First-principles data

K2Co(SeO4)2·6H2O (P21/c) was studied in hybrid DFT (HSE06), where its sizes of the largest moments within atomic spheres (Co) equals 2.63 μB.
Fe2Nb2O7 (C2/m) was studied in hybrid DFT (HSE06), where its sizes of the largest moments within atomic spheres (Fe) equals 3.46 μB.
Mn5SnO12 (C2/m) was studied in hybrid DFT (HSE06), where its sizes of the largest moments within atomic spheres (Mn) equals 2.76 μB.
Within hybrid DFT (HSE06), BaMoF7 (P21/c) is found to have a sizes of the largest moments within atomic spheres (Mo) of 0.51 μB.